Crystal & Symmetry & System & Theory & P vibrational energy ħω (lowest of three modes, frozen host lattice) [meV] & Second-lowest of the three local vibrational mode energies of P (host atoms fixed) [meV] & Vibrational quantum hν of P in a rigid host (stiffest of three modes) [meV] \\
\hline
IrO$_{2}$ & P4$_{2}$/mnm, tetragonal & P trapped at a vacancy of O, P adjacent to 3 Ir and 1 O & r2SCAN meta-GGA & 35 & 68 & 84 \\